the 180° domain wall on (100) in polar orthorhombic (Pca21) ZrO2, with the tetragonal pattern kept and the polar layers in register, at -1% biaxial strain across the polar axis by LDA on r2SCAN+rVV10 geometries (remark: not checked against measurements) => wall energy 217.1 mJ/m², barrier for rigid one-step wall motion, O staying in its cation tetrahedron 57.8 mJ/m²
180° domain wall on the (21-30) plane in wurtzite InN, IDB* wall with one kink per 2.5 unit cells, moving by kink propagation, -2% biaxial strain in the basal plane by DFT-r2SCAN (remark: not checked against measurements; one structure has almost no gap) => wall energy 264.6 mJ/m², domain-wall sideways-motion barrier per unit area (entire wall advancing one step) 168.4 mJ/m²
the 180° domain wall on (11-20) in wurtzite LiI, the armchair inversion boundary, at +3% biaxial strain across the polar axis by LDA on r2SCAN+rVV10 geometries (remark: not checked against measurements) => wall energy 23.4 mJ/m², domain-wall sideways-motion barrier per unit area (entire wall advancing one step) 22.8 mJ/m²
180° domain wall on the (10-10) plane in wurtzite GaN, zigzag inversion domain boundary of IDB* type, (0001) biaxial strain of +2% by LDA on r2SCAN+rVV10 geometries (remark: not checked against measurements) => wall energy 308.3 mJ/m², domain-wall sideways-motion barrier per unit area (entire wall advancing one step) 483.4 mJ/m²
180° domain wall on the (10-10) plane in wurtzite ZnO, zigzag inversion domain boundary of IDB* type, (0001) biaxial strain of -1% by r2SCAN+rVV10 (remark: not checked against measurements) => wall energy 198 mJ/m², domain-wall sideways-motion barrier per unit area (entire wall advancing one step) 274.5 mJ/m², threshold field for barrier-free displacement of the whole domain wall at 0 K 20 MV/cm, polarization difference across the domain wall 179.4 μC/cm²
180° domain wall on the (10-10) plane in wurtzite Al0.750Gd0.250N, IDB* zigzag inversion boundary, a single random decoration of 216 lattice sites by r2SCAN+rVV10 (remark: not checked against measurements) => wall energy 119 mJ/m², mean DW migration barrier, planar wall, per step 440 mJ/m²
180° domain wall on the (100) plane in tetragonal Pb0.833Sr0.167TiO3, single random configuration of 180 sites by r2SCAN+rVV10 (remark: not checked against measurements) => wall energy 132 mJ/m², mean DW migration barrier, planar wall, per step 61 mJ/m²
the 180° domain wall on (31-40) in wurtzite BN, an IDB* with a kink every 3½ cells, whose step moves those kinks, at -4% biaxial strain across the polar axis by r2SCAN+rVV10 (remark: not checked against measurements) => wall energy 1086.0 mJ/m², polarization difference across the domain wall 456.2 μC/cm²
the 180° domain wall on (010) in polar orthorhombic (Pca21) Hf0.5Zr0.5O2, with the tetragonal pattern kept and the polar layers in register, cations ordered in planes that alternate along c, at -3% biaxial strain across the polar axis by DFT-PBEsol (remark: not checked against measurements) => wall energy 403.8 mJ/m², barrier for rigid one-step wall motion, O staying in its cation tetrahedron 51.9 mJ/m², polarization jump across the domain wall, O kept within its cation tetrahedron 127.9 μC/cm²
90° head-to-tail DW on (011) in o-HfO2 (Pca2_1), a twin that exchanges b and c, by the operation (a,c,-b) by DFT-r2SCAN (remark: not checked against measurements) => wall energy 616.3 mJ/m², barrier for rigid one-step wall motion, O staying in its cation tetrahedron 134.8 mJ/m², polarization jump across the domain wall, O kept within its cation tetrahedron 73.9 μC/cm²
180° domain wall on the (11-20) plane in wurtzite AlN, armchair inversion domain wall, biaxial strain of +2% normal to the polar axis by LDA on r2SCAN+rVV10 geometries (remark: not checked against measurements) => wall energy 276.2 mJ/m², domain-wall sideways-motion barrier per unit area (entire wall advancing one step) 233.3 mJ/m²
180° domain wall on the (11-20) plane in wurtzite Al0.750Mg0.125Zr0.125N, a-plane (armchair) inversion domain boundary, one random occupation of 240 lattice sites by LDA on r2SCAN+rVV10 geometries (remark: not checked against measurements) => wall energy 258 mJ/m², mean DW migration barrier, planar wall, per step 179 mJ/m²
180° domain wall on the (10-10) plane in wurtzite Al0.926Y0.037B0.037N, IDB* zigzag inversion boundary, a single random decoration of 216 lattice sites by r2SCAN+rVV10 (remark: not checked against measurements) => wall energy 234 mJ/m², mean DW migration barrier, planar wall, per step 524 mJ/m²
180° domain wall on the (11-20) plane in wurtzite Al0.417In0.583N, a-plane (armchair) inversion domain boundary, one random occupation of 240 lattice sites by HSE06 on r2SCAN+rVV10 geometries (remark: not checked against measurements) => wall energy 273 mJ/m², mean DW migration barrier, planar wall, per step 289 mJ/m²
the 180° domain wall on (21-30) in wurtzite AgI, an IDB* with a kink every 2½ cells, whose step moves those kinks by LDA on r2SCAN+rVV10 geometries (remark: not checked against measurements; a lower form on the path isn't counted) => wall energy -0.2 mJ/m²
180° domain wall on the (10-10) plane in wurtzite Al0.833Gd0.167N, IDB* zigzag inversion boundary, a single random decoration of 216 lattice sites by r2SCAN+rVV10 (remark: not checked against measurements) => wall energy 194 mJ/m², mean DW migration barrier, planar wall, per step 508 mJ/m²